Compound, Symmetry, Theory, Elastic shear modulus [GPa], Elastic modulus [GPa]
hexagonal Ca3SbBO3, #194, r2SCAN+rVV10, 47, 115